Computed values

DFT-HSE06 run on Ca1 Pt3 Sr1 Zn1 (R3m), pressurized to 15 GPa (remark: without LO-TO splitting) finished: highest zone-center phonon frequency = 282 cm-1
SevenNet-l3i5 (machine-learned potential) run on A15 Ta3Ge (Pm-3n) (remark: without LO-TO splitting) finished: highest zone-center phonon frequency = 198 cm-1